When Ge3Si (P3m1) is calculated with hybrid DFT (HSE06), the computed electronic band gap is 0.53 eV.
When Ti$_2$W$_2$AlC$_3$ (P3m1) (-2% strain applied along the [0001] axis) is calculated with DFT (r2SCAN), the computed electronic band gap is 0.00 eV.